Computed values

DFT-PBE run on Ga2 Se1 Te2, freestanding sheet finished: avg. NN distance r_NN = 2.701 Å, thickness excluding van der Waals radii = 6.659 Å, unit-cell parameter a = 3.907 Å, avg. NN distance at the Ga site (6 neighbors) = 2.816 Å